Computed values

B-niobium pentoxide, Pt at an interstitial site by G0W0 from r2SCAN + r2SCAN relaxation energies (remark: a lower state may be missing; spin-orbit coupling matters here, and is left out; less sure for a partly filled d or f shell; an unsure finite-size correction; the host's gap is unsure; not converged with the cell's size; not checked against measurements) → transition level (4+/2+) above E_v 2.45 eV
HfO2/SiO2/strained-Si0.75Ge0.25(001) stack (Si in-plane lattice parameter), P on Si's site with added H (charge 0; 1.9 Å into the Si0.75Ge0.25 from the Si0.75Ge0.25/SiO2 interface at the channel's upper face; nearest its centre are P at 1.3 Å, H at 1.3 Å and Si at 1.5 Å) in a stack by PBEsol on HSE06 geometries (remark: atoms' shifts narrowly missed their lab check; one small model of the interface; the alloy is an ordered stand-in) → defect-induced initial-state Si 2p CLS of a single atom at 1.5 Å from the centre of the defect 0.20 eV, defect-induced initial-state Si 2p CLS of a single atom at 2.0 Å from the centre of the defect 0.42 eV, defect-induced initial-state Si 2p CLS of a single atom at 3.2 Å from the centre of the defect 0.49 eV, initial-state contribution to the defect-induced Si 2p binding-energy shift ΔE_B of an individual atom 3.3 Å from the defect center (algebraically 3rd highest of 3 distinct shifts at that distance) -0.12 eV, defect-induced Si 2p BE shift without final-state effects (one atom 3.3 Å from the defect center, 2nd highest signed value of the 3 site types there) 0.06 eV, defect-induced Si 2p BE shift without final-state effects (one atom 3.3 Å from the defect center, maximum signed value of the 3 site types there) 0.47 eV
4H-SiC (P63mc), Al on Si's site next to Sc on Si's site, 4H polytype, charge -1, spin 1/2, on the hexagonal site of Si and the quasi-cubic site of Si, about Cs symmetry by DD-PBE0 on HSE06 geometries → total aluminum spin population 0.01 electrons, total carbon spin population 0.85 electrons, total scandium spin population 0.10 electrons, total silicon spin population 0.04 electrons
Cu (Fm-3m), Ir-C pair (Ir on Cu's site and interstitial C), 108-site supercell, 4.08 Å apart, sharing 1 host neighbour, C beside 6 Cu by r²SCAN (remark: not checked against measurements; may not be converged with the k-mesh) → binding energy of the complex (positive if association is favoured) 0.009 eV